second intermediate in the aqueous cleavage of the B-N bond of B(NH2)(OH)-NHB(NH2)2 (a cluster model of boron nitride) by water, 3 further explicit waters, in pure water, associative path; at this point: adduct by B3LYP-D4/C-PCM → B-N distance (bond to the leaving group) 1.501 Å
fourth transition state in the aqueous cleavage of the B-N bond of B(NH2)2-NHB(NH2)2 (a cluster model of boron nitride) by H3PO4, 3 further explicit waters, etchant at 1 mol/L, associative path; at this point: B-N breaks by B3LYP-D4/C-PCM → B-N distance (bond to the leaving group) 2.269 Å, magnitude of the imaginary frequency 219 cm-1
an intermediate of the gas-phase ligand exchange Sc(N(CH3)2)3 + BH3 → ScH(N(CH3)2)2 + BH2N(CH3)2, singlet, with both the old and the new bonds by ωB97X-D3(BJ) → B-N distance (bond that the reaction forms) 1.58 Å, B-N Mayer bond order (bond that the reaction forms) 0.78